Relaxed structures from a DFT study of a neutral Se atom on As's site in clean GaAs(001)-c(4×4)β

They can include metastable forms and reference structures, such as a clean host or a free molecule. Learned potentials proposed many of the starting structures, and made any amorphous part.

A slab (As61Ga48H12Se), relaxed in r2SCAN+rVV10 with the first 28 atoms held:
122
Lattice="11.2954 0 0 0 11.2954 0 0 0 32.5" pbc="T T F"
H 3.413 0.589 6
H 9.061 0.589 6
H 5.058 2.235 6
H 10.706 2.235 6
H 0.589 3.413 6
H 6.237 3.413 6
H 3.413 6.237 6
H 9.061 6.237 6
H 5.058 7.882 6
H 10.706 7.882 6
H 0.589 9.061 6
H 6.237 9.061 6
As 4.236 1.412 6.994
As 9.883 1.412 6.994
As 1.412 4.236 6.994
As 7.06 4.236 6.994
As 4.236 7.06 6.994
As 9.883 7.06 6.994
As 1.412 9.883 6.994
As 7.06 9.883 6.994
Ga 0 0 8.406
Ga 5.648 0 8.406
Ga 2.824 2.824 8.406
Ga 8.472 2.824 8.406
Ga 0 5.648 8.406
Ga 5.648 5.648 8.406
Ga 2.824 8.472 8.406
Ga 8.472 8.472 8.406
As 1.423 1.373 9.814
As 7.07 1.373 9.821
As 4.197 4.247 9.821
As 9.845 4.246 9.814
As 1.423 7.021 9.82
As 7.071 7.021 9.813
As 4.196 9.895 9.814
As 9.845 9.894 9.821
Ga 5.61 2.785 11.203
Ga 11.259 2.785 11.192
Ga 5.609 8.433 11.19
Ga 11.258 8.433 11.204
Ga 2.749 5.574 11.27
Ga 8.397 5.573 11.256
Ga 2.748 11.221 11.259
Ga 8.397 11.221 11.27
As 4.185 1.362 12.62
As 9.844 1.371 12.62
As 4.195 7.021 12.619
As 9.833 7.008 12.619
As 1.34 4.164 12.665
As 6.998 4.176 12.663
As 1.35 9.821 12.666
As 6.987 9.809 12.663
Ga 2.773 2.757 14.055
Ga 8.438 2.775 14.051
Ga 5.592 5.611 14.052
Ga 11.225 5.595 14.056
Ga 2.788 8.417 14.056
Ga 8.42 8.401 14.052
Ga 5.574 11.237 14.051
Ga 11.239 11.255 14.055
As 7.01 1.355 15.429
As 4.179 4.192 15.445
As 1.362 7.002 15.441
As 9.826 9.827 15.445
As 1.362 1.355 15.484
As 9.827 4.185 15.495
As 7.009 7.003 15.487
As 4.178 9.833 15.495
Ga 5.6 2.767 16.827
Ga 11.249 8.416 16.846
Ga 8.41 11.243 16.837
Ga 11.254 2.773 16.908
Ga 2.761 5.593 16.856
Ga 8.415 5.598 16.918
Ga 5.595 8.411 16.909
Ga 2.756 11.236 16.917
As 9.826 1.306 18.277
As 4.187 1.411 18.277
As 1.389 4.197 18.299
As 6.97 4.154 18.289
As 4.15 6.988 18.293
As 9.863 7.025 18.292
As 1.323 9.81 18.298
As 7.037 9.853 18.29
Ga 8.471 2.79 19.637
Ga 5.539 11.22 19.637
Ga 2.787 2.795 19.746
Ga 5.528 5.539 19.704
Ga 11.272 5.606 19.711
Ga 2.737 8.404 19.711
Ga 8.482 8.469 19.704
Ga 11.223 11.214 19.746
As 7.006 7.004 20.942
As 1.358 1.356 21.061
As 9.9 4.113 21.065
As 4.108 9.898 21.064
Se 7.006 1.356 21.16
As 1.357 7.004 21.191
As 4.168 4.178 21.251
As 9.841 9.832 21.251
Ga 8.432 5.587 22.272
Ga 5.577 8.421 22.267
Ga 0.003 2.721 22.559
Ga 2.71 11.288 22.561
Ga 2.613 5.512 22.699
Ga 0.101 8.497 22.699
Ga 8.542 0.027 22.753
Ga 5.469 2.687 22.753
As 7.139 4.281 23.842
As 9.739 6.882 23.838
As 4.271 7.129 23.835
As 6.869 9.728 23.837
As 3.974 1.363 24.147
As 10.039 1.35 24.146
As 1.377 3.967 24.15
As 1.337 10.042 24.151
As 6.098 6.117 25.228
As 7.907 7.898 25.228
As 8.917 3.274 25.272
As 10.735 5.087 25.262
As 3.275 8.922 25.261
As 5.095 10.732 25.271

A slab (As61Ga48H12Se), relaxed in r2SCAN+rVV10 with the first 28 atoms held:
122
Lattice="11.2954 0 0 0 11.2954 0 0 0 32.5" pbc="T T F"
H 3.413 0.589 6
H 9.061 0.589 6
H 5.058 2.235 6
H 10.706 2.235 6
H 0.589 3.413 6
H 6.237 3.413 6
H 3.413 6.237 6
H 9.061 6.237 6
H 5.058 7.882 6
H 10.706 7.882 6
H 0.589 9.061 6
H 6.237 9.061 6
As 4.236 1.412 6.994
As 9.883 1.412 6.994
As 1.412 4.236 6.994
As 7.06 4.236 6.994
As 4.236 7.06 6.994
As 9.883 7.06 6.994
As 1.412 9.883 6.994
As 7.06 9.883 6.994
Ga 0 0 8.406
Ga 5.648 0 8.406
Ga 2.824 2.824 8.406
Ga 8.472 2.824 8.406
Ga 0 5.648 8.406
Ga 5.648 5.648 8.406
Ga 2.824 8.472 8.406
Ga 8.472 8.472 8.406
As 1.423 1.373 9.815
As 7.071 1.372 9.82
As 4.196 4.247 9.821
As 9.847 4.245 9.814
As 1.422 7.021 9.82
As 7.07 7.023 9.813
As 4.196 9.895 9.815
As 9.845 9.894 9.821
Ga 5.607 2.783 11.2
Ga 11.259 2.785 11.194
Ga 5.609 8.436 11.192
Ga 11.259 8.434 11.204
Ga 2.747 5.574 11.27
Ga 8.399 5.575 11.253
Ga 2.747 11.22 11.26
Ga 8.397 11.22 11.271
As 4.186 1.362 12.621
As 9.844 1.369 12.621
As 4.193 7.022 12.618
As 9.832 7.009 12.619
As 1.341 4.165 12.668
As 6.998 4.174 12.655
As 1.349 9.821 12.667
As 6.986 9.813 12.668
Ga 8.433 2.774 14.043
Ga 5.594 5.608 14.041
Ga 2.771 2.752 14.058
Ga 11.226 5.6 14.055
Ga 2.788 8.42 14.058
Ga 8.424 8.405 14.054
Ga 5.571 11.24 14.059
Ga 11.239 11.255 14.06
As 7.023 1.353 15.438
As 4.177 4.204 15.444
As 1.361 7.004 15.441
As 9.824 9.83 15.45
As 1.362 1.354 15.486
As 9.833 4.169 15.49
As 6.993 7.008 15.482
As 4.178 9.832 15.498
Ga 5.542 2.715 16.801
Ga 11.259 2.767 16.922
Ga 2.749 5.592 16.864
Ga 8.472 5.654 16.864
Ga 5.6 8.425 16.924
Ga 11.251 8.42 16.851
Ga 2.761 11.24 16.924
Ga 8.409 11.23 16.863
As 9.82 1.319 18.278
As 4.193 1.388 18.309
As 1.387 4.194 18.301
Se 6.989 4.151 18.291
As 4.143 6.993 18.283
As 9.867 7.03 18.311
As 1.323 9.814 18.299
As 7.02 9.858 18.305
Ga 11.282 5.603 19.725
Ga 2.733 8.412 19.727
Ga 8.479 8.49 19.713
Ga 5.599 11.264 19.725
Ga 8.472 2.672 19.784
Ga 2.782 2.793 19.751
Ga 5.463 5.592 19.775
Ga 11.215 11.211 19.756
As 7.02 7.002 20.954
As 1.357 1.351 21.061
As 9.902 4.127 21.065
As 4.109 9.898 21.057
As 6.99 1.353 21.198
As 1.357 7.007 21.193
As 4.164 4.152 21.268
As 9.838 9.837 21.262
Ga 8.425 5.57 22.3
Ga 5.574 8.43 22.28
Ga 11.293 2.71 22.567
Ga 2.719 11.287 22.569
Ga 8.502 0.088 22.701
Ga 5.517 2.625 22.72
Ga 2.618 5.518 22.701
Ga 0.093 8.499 22.7
As 9.737 6.886 23.84
As 4.272 7.123 23.839
As 6.885 9.734 23.833
As 7.122 4.271 23.858
As 10.042 1.329 24.146
As 3.966 1.379 24.148
As 1.382 3.967 24.14
As 1.332 10.041 24.147
As 6.107 6.118 25.237
As 7.906 7.906 25.232
As 8.93 3.268 25.262
As 10.742 5.088 25.255
As 3.269 8.921 25.255
As 5.088 10.735 25.253

A slab (As61Ga48H12Se, net moment 0.7 μB), relaxed in r2SCAN+rVV10 with the first 28 atoms held:
122
Lattice="11.2954 0 0 0 11.2954 0 0 0 32.5" pbc="T T F"
H 3.413 0.589 6
H 9.061 0.589 6
H 5.058 2.235 6
H 10.706 2.235 6
H 0.589 3.413 6
H 6.237 3.413 6
H 3.413 6.237 6
H 9.061 6.237 6
H 5.058 7.882 6
H 10.706 7.882 6
H 0.589 9.061 6
H 6.237 9.061 6
As 4.236 1.412 6.994
As 9.883 1.412 6.994
As 1.412 4.236 6.994
As 7.06 4.236 6.994
As 4.236 7.06 6.994
As 9.883 7.06 6.994
As 1.412 9.883 6.994
As 7.06 9.883 6.994
Ga 0 0 8.406
Ga 5.648 0 8.406
Ga 2.824 2.824 8.406
Ga 8.472 2.824 8.406
Ga 0 5.648 8.406
Ga 5.648 5.648 8.406
Ga 2.824 8.472 8.406
Ga 8.472 8.472 8.406
As 1.423 1.373 9.815
As 7.07 1.373 9.822
As 4.197 4.247 9.822
As 9.847 4.244 9.815
As 1.422 7.021 9.822
As 7.071 7.021 9.81
As 4.194 9.897 9.815
As 9.844 9.894 9.822
Ga 5.604 2.782 11.206
Ga 11.259 2.784 11.198
Ga 8.396 5.574 11.249
Ga 5.611 8.433 11.181
Ga 11.262 8.439 11.206
Ga 2.745 5.568 11.271
Ga 2.747 11.223 11.264
Ga 8.401 11.225 11.272
As 4.185 1.362 12.627
As 9.843 1.372 12.626
As 4.189 7.035 12.616
As 9.839 6.995 12.617
As 1.34 4.163 12.67
As 7.012 4.168 12.662
As 1.349 9.823 12.67
As 6.972 9.817 12.661
Ga 5.533 5.553 14.005
Ga 8.477 8.461 14.005
Ga 2.77 2.754 14.066
Ga 8.435 2.763 14.071
Ga 11.233 5.594 14.071
Ga 2.779 8.418 14.071
Ga 5.577 11.25 14.071
Ga 11.241 11.259 14.066
As 1.361 1.355 15.494
As 7.009 1.355 15.452
As 4.176 4.184 15.472
As 9.83 4.183 15.494
As 1.361 7.003 15.451
Se 7.008 7.003 15.487
As 4.174 9.837 15.495
As 9.828 9.836 15.472
Ga 5.596 2.757 16.867
Ga 11.251 2.765 16.937
Ga 2.749 5.591 16.876
Ga 11.26 8.42 16.867
Ga 2.758 11.247 16.946
Ga 8.413 11.254 16.876
Ga 8.468 5.538 17.006
Ga 5.54 8.475 17
As 9.821 1.327 18.305
As 4.191 1.392 18.305
As 6.968 4.146 18.317
As 1.388 4.189 18.313
As 4.146 6.971 18.311
As 9.866 7.043 18.31
As 1.323 9.819 18.312
As 7.039 9.863 18.318
Ga 8.416 2.736 19.732
Ga 5.525 5.528 19.743
Ga 11.272 5.597 19.733
Ga 2.736 8.414 19.733
Ga 8.485 8.483 19.743
Ga 5.593 11.276 19.732
Ga 2.789 2.787 19.773
Ga 11.221 11.224 19.773
As 7.006 7.005 20.957
As 1.357 1.357 21.099
As 9.896 4.114 21.065
As 4.111 9.899 21.064
As 7.005 1.358 21.187
As 1.357 7.005 21.188
As 4.161 4.163 21.278
As 9.847 9.849 21.278
Ga 8.429 5.579 22.289
Ga 5.58 8.433 22.284
Ga 11.279 2.732 22.589
Ga 2.73 11.279 22.592
Ga 8.5 0.108 22.702
Ga 5.51 2.608 22.702
Ga 2.606 5.509 22.702
Ga 0.107 8.501 22.703
As 7.106 4.281 23.836
As 9.729 6.904 23.835
As 4.28 7.109 23.831
As 6.901 9.731 23.833
As 4.002 1.351 24.169
As 10.008 1.366 24.169
As 1.35 4.002 24.17
As 1.365 10.007 24.171
As 6.104 6.112 25.242
As 7.9 7.906 25.242
As 8.894 3.3 25.278
As 10.711 5.117 25.278
As 3.3 8.893 25.277
As 5.116 10.711 25.277

A slab (As61Ga48H12Se, net moment 0.9 μB), relaxed in r2SCAN+rVV10 with the first 28 atoms held:
122
Lattice="11.2954 0 0 0 11.2954 0 0 0 32.5" pbc="T T F"
H 3.413 0.589 6
H 9.061 0.589 6
H 5.058 2.235 6
H 10.706 2.235 6
H 0.589 3.413 6
H 6.237 3.413 6
H 3.413 6.237 6
H 9.061 6.237 6
H 5.058 7.882 6
H 10.706 7.882 6
H 0.589 9.061 6
H 6.237 9.061 6
As 4.236 1.412 6.994
As 9.883 1.412 6.994
As 1.412 4.236 6.994
As 7.06 4.236 6.994
As 4.236 7.06 6.994
As 9.883 7.06 6.994
As 1.412 9.883 6.994
As 7.06 9.883 6.994
Ga 0 0 8.406
Ga 5.648 0 8.406
Ga 2.824 2.824 8.406
Ga 8.472 2.824 8.406
Ga 0 5.648 8.406
Ga 5.648 5.648 8.406
Ga 2.824 8.472 8.406
Ga 8.472 8.472 8.406
As 1.422 1.374 9.816
As 7.069 1.373 9.822
As 4.197 4.247 9.822
As 9.847 4.244 9.815
As 1.422 7.021 9.822
As 7.071 7.021 9.81
As 4.194 9.897 9.815
As 9.844 9.894 9.822
Ga 5.603 2.781 11.206
Ga 11.257 2.784 11.199
Ga 8.395 5.574 11.25
Ga 5.61 8.433 11.181
Ga 11.261 8.439 11.206
Ga 2.743 5.568 11.271
Ga 2.747 11.222 11.264
Ga 8.401 11.225 11.272
As 4.184 1.362 12.628
As 9.842 1.372 12.628
As 4.187 7.034 12.616
As 9.839 6.996 12.618
As 1.339 4.164 12.672
As 7.01 4.168 12.662
As 1.349 9.822 12.671
As 6.972 9.818 12.661
Ga 5.53 5.552 14.005
Ga 8.477 8.463 14.005
Ga 2.769 2.753 14.067
Ga 8.433 2.763 14.073
Ga 11.231 5.595 14.072
Ga 2.779 8.417 14.072
Ga 5.577 11.249 14.073
Ga 11.241 11.259 14.067
As 1.361 1.354 15.496
As 7.008 1.355 15.455
As 4.173 4.182 15.473
As 9.828 4.183 15.498
As 1.361 7.002 15.455
Se 7.01 6.999 15.486
As 4.176 9.834 15.496
As 9.829 9.837 15.473
Ga 5.593 2.756 16.869
Ga 11.25 2.764 16.938
Ga 2.748 5.589 16.878
Ga 11.259 8.421 16.869
Ga 2.759 11.243 16.945
Ga 8.414 11.254 16.877
Ga 8.466 5.538 17.01
Ga 5.542 8.47 17.001
As 9.823 1.326 18.308
As 4.189 1.389 18.307
As 6.965 4.144 18.319
As 1.387 4.185 18.316
As 4.147 6.967 18.312
As 9.865 7.043 18.312
As 1.324 9.82 18.314
As 7.042 9.86 18.318
Ga 8.414 2.736 19.73
Ga 5.522 5.524 19.748
Ga 11.27 5.596 19.73
Ga 2.739 8.41 19.729
Ga 8.488 8.484 19.748
Ga 5.595 11.271 19.729
Ga 2.786 2.781 19.778
Ga 11.224 11.225 19.778
As 7.006 7.003 20.959
As 1.357 1.355 21.117
As 9.894 4.114 21.066
As 4.114 9.894 21.064
As 7.004 1.356 21.182
As 1.356 7.004 21.183
As 4.156 4.157 21.285
As 9.851 9.852 21.285
Ga 8.428 5.58 22.29
Ga 5.582 8.429 22.286
Ga 11.271 2.738 22.597
Ga 2.738 11.268 22.598
Ga 8.498 0.114 22.702
Ga 5.51 2.599 22.701
Ga 2.598 5.508 22.702
Ga 0.113 8.498 22.702
As 7.098 4.283 23.834
As 9.726 6.909 23.836
As 4.282 7.099 23.83
As 6.908 9.726 23.834
As 4.019 1.33 24.178
As 9.988 1.383 24.179
As 1.331 4.017 24.18
As 1.383 9.987 24.18
As 6.104 6.108 25.248
As 7.898 7.902 25.25
As 8.883 3.31 25.291
As 10.699 5.124 25.292
As 3.311 8.88 25.291
As 5.125 10.698 25.291

A slab (As61Ga48H12Se), relaxed in r2SCAN+rVV10 with the first 28 atoms held:
122
Lattice="11.2954 0 0 0 11.2954 0 0 0 32.5" pbc="T T F"
H 3.413 0.589 6
H 9.061 0.589 6
H 5.058 2.235 6
H 10.706 2.235 6
H 0.589 3.413 6
H 6.237 3.413 6
H 3.413 6.237 6
H 9.061 6.237 6
H 5.058 7.882 6
H 10.706 7.882 6
H 0.589 9.061 6
H 6.237 9.061 6
As 4.236 1.412 6.994
As 9.883 1.412 6.994
As 1.412 4.236 6.994
As 7.06 4.236 6.994
As 4.236 7.06 6.994
As 9.883 7.06 6.994
As 1.412 9.883 6.994
As 7.06 9.883 6.994
Ga 0 0 8.406
Ga 5.648 0 8.406
Ga 2.824 2.824 8.406
Ga 8.472 2.824 8.406
Ga 0 5.648 8.406
Ga 5.648 5.648 8.406
Ga 2.824 8.472 8.406
Ga 8.472 8.472 8.406
As 1.424 1.373 9.814
As 7.072 1.371 9.82
As 4.197 4.247 9.817
As 9.845 4.246 9.817
As 1.421 7.022 9.82
As 7.07 7.02 9.813
As 4.197 9.894 9.817
As 9.845 9.894 9.821
Ga 5.609 2.786 11.194
Ga 11.257 2.78 11.195
Ga 5.616 8.435 11.193
Ga 11.257 8.434 11.207
Ga 2.75 5.572 11.261
Ga 8.399 5.578 11.26
Ga 2.744 11.219 11.261
Ga 8.399 11.22 11.273
As 4.202 1.358 12.62
As 9.844 1.37 12.623
As 4.182 7.024 12.618
As 9.833 7.01 12.622
As 1.336 4.179 12.664
As 7.002 4.159 12.663
As 1.349 9.821 12.668
As 6.989 9.811 12.665
Ga 2.716 2.697 14.012
Ga 5.652 5.667 14.01
Ga 8.449 2.773 14.069
Ga 11.212 5.594 14.069
Ga 2.79 8.431 14.069
Ga 8.422 8.406 14.061
Ga 5.578 11.228 14.069
Ga 11.237 11.254 14.064
As 7.017 1.348 15.431
Se 4.181 4.189 15.445
As 1.356 7.01 15.431
As 1.357 1.349 15.507
As 9.827 4.186 15.503
As 7.015 7.008 15.508
As 4.18 9.833 15.503
As 9.824 9.831 15.454
Ga 5.662 2.703 16.926
Ga 11.237 2.769 16.932
Ga 8.422 5.595 16.941
Ga 2.7 5.657 16.933
Ga 5.602 8.428 16.933
Ga 11.245 8.422 16.869
Ga 2.764 11.23 16.94
Ga 8.417 11.239 16.878
As 9.817 1.325 18.299
As 4.18 1.388 18.305
As 1.387 4.178 18.311
As 6.99 4.166 18.315
As 4.169 6.993 18.308
As 9.862 7.027 18.302
As 1.322 9.813 18.306
As 7.024 9.86 18.309
Ga 8.414 2.732 19.734
Ga 5.525 5.528 19.74
Ga 11.271 5.609 19.734
Ga 2.734 8.412 19.735
Ga 8.484 8.481 19.723
Ga 5.606 11.274 19.734
Ga 2.8 2.797 19.78
Ga 11.215 11.218 19.763
As 7.008 7.006 20.952
As 1.358 1.356 21.071
As 9.901 4.112 21.058
As 4.112 9.902 21.059
As 7.006 1.359 21.194
As 1.36 7.006 21.194
As 4.171 4.171 21.278
As 9.841 9.841 21.264
Ga 8.434 5.578 22.284
Ga 5.581 8.434 22.282
Ga 11.291 2.723 22.575
Ga 2.722 11.289 22.576
Ga 8.501 0.095 22.701
Ga 5.517 2.619 22.708
Ga 2.618 5.516 22.708
Ga 0.095 8.501 22.7
As 7.124 4.276 23.839
As 9.737 6.891 23.835
As 4.277 7.124 23.836
As 6.891 9.737 23.835
As 10.04 1.335 24.148
As 1.335 10.038 24.15
As 3.975 1.378 24.151
As 1.379 3.974 24.152
As 6.11 6.112 25.232
As 7.905 7.906 25.232
As 8.92 3.277 25.258
As 10.734 5.096 25.258
As 3.277 8.918 25.258
As 5.095 10.733 25.259

A slab (As61Ga48H12Se, net moment 0.9 μB), relaxed in r2SCAN+rVV10 with the first 28 atoms held:
122
Lattice="11.2954 0 0 0 11.2954 0 0 0 32.5" pbc="T T F"
H 3.413 0.589 6
H 9.061 0.589 6
H 5.058 2.235 6
H 10.706 2.235 6
H 0.589 3.413 6
H 6.237 3.413 6
H 3.413 6.237 6
H 9.061 6.237 6
H 5.058 7.882 6
H 10.706 7.882 6
H 0.589 9.061 6
H 6.237 9.061 6
As 4.236 1.412 6.994
As 9.883 1.412 6.994
As 1.412 4.236 6.994
As 7.06 4.236 6.994
As 4.236 7.06 6.994
As 9.883 7.06 6.994
As 1.412 9.883 6.994
As 7.06 9.883 6.994
Ga 0 0 8.406
Ga 5.648 0 8.406
Ga 2.824 2.824 8.406
Ga 8.472 2.824 8.406
Ga 0 5.648 8.406
Ga 5.648 5.648 8.406
Ga 2.824 8.472 8.406
Ga 8.472 8.472 8.406
As 1.425 1.371 9.816
As 7.071 1.373 9.821
As 4.197 4.246 9.823
As 9.846 4.246 9.811
As 1.422 7.02 9.821
As 7.069 7.023 9.814
As 4.197 9.894 9.816
As 9.845 9.894 9.823
Ga 5.606 2.778 11.206
Ga 11.257 2.786 11.184
Ga 8.398 5.571 11.249
Ga 5.609 8.434 11.196
Ga 11.264 8.437 11.205
Ga 2.751 5.577 11.271
Ga 2.751 11.219 11.264
Ga 8.392 11.218 11.271
As 4.188 1.359 12.627
As 9.857 1.365 12.619
As 4.194 7.02 12.624
As 9.82 7.015 12.617
As 1.345 4.151 12.664
As 6.993 4.186 12.662
As 1.353 9.818 12.671
As 6.986 9.813 12.668
Ga 8.378 2.714 14.012
Ga 11.28 5.651 14.011
Ga 2.784 2.756 14.069
Ga 5.582 5.609 14.066
Ga 2.793 8.418 14.069
Ga 8.421 8.413 14.066
Ga 5.576 11.237 14.069
Ga 11.24 11.245 14.068
As 1.367 1.349 15.481
As 7.005 1.349 15.47
As 4.181 4.186 15.457
Se 9.823 4.188 15.5
As 1.367 7.006 15.47
As 7.005 7.007 15.481
As 4.181 9.83 15.509
As 9.825 9.831 15.457
Ga 5.584 2.767 16.869
Ga 2.772 5.586 16.877
Ga 5.601 8.414 16.939
Ga 11.249 8.432 16.869
Ga 2.767 11.238 16.944
Ga 8.418 11.231 16.877
Ga 0.015 2.703 16.998
Ga 8.346 5.659 17.008
As 9.807 1.322 18.315
As 4.19 1.389 18.307
As 6.979 4.134 18.317
As 1.391 4.202 18.321
As 4.153 6.985 18.305
As 9.876 7.032 18.311
As 1.326 9.82 18.314
As 7.025 9.856 18.312
Ga 8.413 2.742 19.745
Ga 5.518 5.527 19.731
Ga 11.265 5.599 19.745
Ga 2.742 8.407 19.727
Ga 8.485 8.489 19.732
Ga 5.6 11.27 19.727
Ga 2.789 2.777 19.779
Ga 11.229 11.223 19.78
As 7.007 7.002 20.947
As 1.358 1.356 21.117
As 9.895 4.115 21.078
As 4.114 9.895 21.061
As 7.004 1.355 21.187
As 1.36 7.006 21.187
As 4.16 4.16 21.278
As 9.85 9.849 21.279
Ga 8.422 5.585 22.292
Ga 5.584 8.426 22.276
Ga 11.275 2.735 22.603
Ga 2.741 11.267 22.596
Ga 8.503 0.112 22.7
Ga 5.509 2.602 22.701
Ga 2.601 5.505 22.7
Ga 0.113 8.501 22.701
As 7.094 4.286 23.837
As 9.723 6.914 23.834
As 4.286 7.099 23.824
As 6.909 9.724 23.825
As 4.02 1.33 24.177
As 9.99 1.381 24.182
As 1.334 4.018 24.184
As 1.384 9.988 24.178
As 6.1 6.115 25.248
As 7.897 7.911 25.247
As 8.885 3.313 25.291
As 10.697 5.125 25.29
As 3.315 8.879 25.285
As 5.129 10.695 25.285

A slab (As61Ga48H12Se), relaxed in r2SCAN+rVV10 with the first 28 atoms held:
122
Lattice="11.2954 0 0 0 11.2954 0 0 0 32.5" pbc="T T F"
H 3.413 0.589 6
H 9.061 0.589 6
H 5.058 2.235 6
H 10.706 2.235 6
H 0.589 3.413 6
H 6.237 3.413 6
H 3.413 6.237 6
H 9.061 6.237 6
H 5.058 7.882 6
H 10.706 7.882 6
H 0.589 9.061 6
H 6.237 9.061 6
As 4.236 1.412 6.994
As 9.883 1.412 6.994
As 1.412 4.236 6.994
As 7.06 4.236 6.994
As 4.236 7.06 6.994
As 9.883 7.06 6.994
As 1.412 9.883 6.994
As 7.06 9.883 6.994
Ga 0 0 8.406
Ga 5.648 0 8.406
Ga 2.824 2.824 8.406
Ga 8.472 2.824 8.406
Ga 0 5.648 8.406
Ga 5.648 5.648 8.406
Ga 2.824 8.472 8.406
Ga 8.472 8.472 8.406
As 1.422 1.373 9.817
As 7.071 1.373 9.816
As 4.195 4.248 9.821
As 9.844 4.246 9.814
As 1.423 7.021 9.82
As 7.07 7.021 9.816
As 4.196 9.896 9.815
As 9.846 9.893 9.821
Ga 5.611 2.784 11.194
Ga 11.26 2.791 11.195
Ga 5.604 8.432 11.193
Ga 11.258 8.431 11.207
Ga 2.747 5.575 11.273
Ga 8.401 5.575 11.26
Ga 2.746 11.216 11.262
Ga 8.395 11.223 11.262
As 4.181 1.377 12.62
As 9.847 1.357 12.62
As 4.194 7.02 12.622
As 9.834 7.009 12.622
As 1.34 4.166 12.668
As 6.983 4.178 12.663
As 1.349 9.819 12.668
As 7.001 9.807 12.663
Ga 8.494 2.833 14.011
Ga 5.515 11.181 14.012
Ga 2.761 2.757 14.07
Ga 5.592 5.622 14.067
Ga 11.226 5.596 14.064
Ga 2.786 8.416 14.064
Ga 8.419 8.391 14.067
Ga 11.25 11.256 14.07
Se 7.009 1.354 15.436
As 4.175 4.195 15.44
As 1.361 7.002 15.447
As 9.829 9.825 15.44
As 1.361 1.355 15.492
As 9.832 4.191 15.518
As 7.009 7.003 15.494
As 4.172 9.828 15.518
Ga 5.536 2.828 16.924
Ga 11.26 2.768 16.932
Ga 2.758 5.597 16.878
Ga 8.408 5.607 16.942
Ga 5.6 8.404 16.933
Ga 11.251 8.414 16.87
Ga 2.749 11.243 16.941
Ga 8.473 11.182 16.933
As 9.82 1.344 18.306
As 4.192 1.374 18.305
As 1.389 4.196 18.307
As 7.001 4.152 18.314
As 4.149 6.989 18.303
As 9.863 7.025 18.302
As 1.322 9.811 18.306
As 7.005 9.856 18.314
Ga 5.522 5.533 19.724
Ga 11.272 5.603 19.734
Ga 2.737 8.408 19.734
Ga 8.487 8.478 19.724
Ga 8.407 2.734 19.751
Ga 2.792 2.798 19.765
Ga 11.217 11.212 19.764
Ga 5.601 11.277 19.75
As 7.005 7.005 20.947
As 1.356 1.357 21.068
As 9.9 4.113 21.064
As 4.107 9.899 21.064
As 7.004 1.357 21.206
As 1.357 7.005 21.194
As 4.169 4.171 21.265
As 9.839 9.841 21.266
Ga 8.431 5.581 22.285
Ga 5.579 8.431 22.282
Ga 11.29 2.722 22.576
Ga 2.717 11.289 22.577
Ga 8.5 0.091 22.708
Ga 5.507 2.624 22.707
Ga 2.617 5.511 22.701
Ga 0.095 8.497 22.701
As 7.119 4.278 23.837
As 9.735 6.89 23.839
As 4.275 7.121 23.834
As 6.887 9.734 23.838
As 10.038 1.337 24.151
As 3.968 1.381 24.151
As 1.381 3.972 24.151
As 1.334 10.035 24.151
As 6.103 6.108 25.234
As 7.899 7.901 25.233
As 8.915 3.277 25.257
As 10.733 5.091 25.256
As 3.277 8.917 25.256
As 5.091 10.735 25.256
